According to DFT (r2SCAN), YbNiAl in P-62m has a states at Fermi level with spin-orbit coupling of 1.69 per eV per atom. At the DFT (r2SCAN) level, CaRh2Al in #123 shows a permittivity at 633 nm (ε1) of -6.0 and a permittivity at 633 nm (ε2) of 17. At the r2SCAN+rVV10 level, Cs2PtTe2 in Immm shows a calculated least direct gap with spin-orbit coupling of 1.66 eV. At the r2SCAN+rVV10 level, ordered Sn3AsTe0.5S1.5 in #12 shows an interband ε2 (3 eV) of 21 and an interband ε2 (5 eV) of 5.6. According to r2SCAN+U, Ac2MnSnO6 in #12 has a sizes of spin moments (with spin-orbit coupling, Mn) of 4.20 μB. According to r2SCAN with spin–orbit coupling, K2LiLuCl6 in #225 has a r2SCAN gap with the coupling of 5.75 eV. At the r2SCAN+rVV10 level, Cs2Ce2HfSe6 in #12 shows a mean Bader basin volume (Cs) of 38.8 Å³, a mean Bader basin volume (Ce) of 21.4 Å³, a mean Bader basin volume (Hf) of 13.6 Å³ and a mean Bader basin volume (Se) of 38.4 Å³. According to hybrid DFT (HSE06), La3GdO4Br4 in #99 has a calculated band gap of 5.4 eV. According to r2SCAN+U, BaW(PO4)2 in #12 has a formation energy of -2.7 eV/atom. According to r2SCAN+U, CoSnF6 in #148 has a bulk over shear modulus of 0.94, a longitudinal sound speed of 3.65 km/s, a transverse sound speed of 2.42 km/s, a mean sound speed of 2.65 km/s, a Debye temperature of 332 K and a minimum lattice thermal conductivity of 0.84 W/(m K). According to DFT (r2SCAN), Zn3Ga3Al in R-3 has a volume of 16 Å³/atom. According to DFT (r2SCAN), CoInTaS3 in #11 has a shear modulus of 25.0 GPa, a Young's modulus of 61.9 GPa, a Poisson ratio of 0.24, a density of 6.15 g/cm³, a hydrostatic bulk modulus of 31.7 GPa and a universal anisotropy index of 2.8. According to r2SCAN+rVV10, C10H24Cl4CuN4S2 in #2 has a hole mass (at 10° from [110]) of 49 m_e. At the DFT (r2SCAN) level, Y4CSe in C2/c shows a mean Bader basin volume (Y) of 24.9 Å³, a mean Bader basin volume (C) of 22.8 Å³ and a mean Bader basin volume (Se) of 32.2 Å³. According to DFT (r2SCAN), Zr2Pt4Al3 in Cmce has a permittivity at 633 nm (ε1) of -0.55 and a permittivity at 633 nm (ε2) of 20. According to r2SCAN+rVV10, Ag2CuRhCl6 in #1 has an electrons per atom (filled shells, Ag 4d) of 9.9, a band centre from the valence band top (filled shells, Ag 4d) of -2.31 eV, an electrons per atom (filled shells, Cu 3d) of 9.7, a band centre from the valence band top (filled shells, Cu 3d) of -0.93 eV, an electrons per atom (filled shells, Rh 4d) of 7.7 and a band centre from the valence band top (filled shells, Rh 4d) of -2.60 eV.